Calculated properties

| compound | case | theory | remark | result |
|---|---|---|---|---|
| H2O on the (110) surface of tungsten | - | r²SCAN+rVV10//rev-vdW-DF2 | the same calculation in rev-vdW-DF2 missed its lab check on binding energies | ΔG_ads (harmonic approximation, 200 °C, 10 Pa) 0.23 eV; ΔG_ads (harmonic approximation, 300 °C, 10 Pa) 0.44 eV; ΔG_ads (harmonic approximation, 400 °C, 10 Pa) 0.66 eV |
| W_2 on hydroxylated α-Al2O3(0001) (15.3 bridging OH nm⁻²) | no reaction with the surface | r²SCAN+rVV10 | this method missed its lab check; may include a change of the surface itself; rests on an intact structure that is metastable against reacting with the surface; the flat form isn't level | energy of the heaped or upright form less the flat-lying form -0.16 eV |
| C on the Si sublattice at the Σ5 (310)[001] symmetric tilt GB of CoSi2 with the fluorite structure | 0.89 nm² per solute atom | r2SCAN | not checked against measurements | ΔE_seg for the lowest-energy segregation site, bulk CoSi2 substitutional reference (negative = attractive) -2.13 eV |
| aniline adsorbed on fluorinated anatase TiO2(101), with 5.2 terminal F and 5.2 bridging F per nm² | coverage 0.86 per nm², intact | RPBE-D3//r²SCAN+rVV10 | not checked against measurements; its spin isn't that in which it was relaxed; the gap nearly closes, so it's sensitive to the cell and method | adsorption energy, negative when adsorption is favourable -0.93 eV |
| Ir(111) slab with an adatom | reaction Ir(HCOO)3* → Ir(HCOO)3(g) at the added Ir atom (originally bonded to 3 Ir), cell area 1.59 nm² | r²SCAN+rVV10 | not checked against measurements; a state may be metastable | energy change on desorption of the etch product 4.72 eV |
| gas-phase dissociation GaMe(CF3) → Ga(CF3) + CH3 | - | CCSD(T)//ωB97X-D3(BJ) | not checked against measurements | bond dissociation energy D_0 1.26 eV |
| In-Ga-O in the amorphous phase (In:Ga at. ratio 1:1) | Ga atom (bonded to 5 O; 2.52 Å from the defect) at interstitial H (charge +1; as a hydroxyl; nearest metals Ga at 2.4 Å, Ga at 2.5 Å, In at 2.5 Å, In at 2.6 Å and Ga at 3.1 Å) | HSE06 on r²SCAN geometries | such values missed their lab check; a learned potential made the glass | ⁷¹Ga NMR quadrupolar coupling parameter C_Q 21.1 MHz |
| C in place of one N atom in the top plane of the N-terminated ε-TaN(10-11) surface | - | RPBE on rescaled rev-vdW-DF2 geometries | the same calculation in rev-vdW-DF2 missed its lab check on pure metals; reference state: run without spin, though it may be magnetic | segregation energy E_seg with respect to the same type of site at a depth of 4.8 Å (negative if this site is favoured) 0.97 eV |